* Ni2Si (Pnma), bromine hopping between interstitial positions, resting state: Br_Si + kicked-out Si: r²SCAN (remark: not checked against measurements; the whole cell distorts with the interstitial, so it may depend much on the cell's size; the small cell strains the interstitial, raising its energy; the small cell strains the saddle, raising its energy; the whole cell distorts at a saddle, so it may depend much on the cell's size; an unconverged hop may be higher; a lower path may have been missed) activation barrier for 3D migration neglecting zero-point vibrational energy 0.95 eV, 3D migration energy barrier Em with zero-point correction 0.94 eV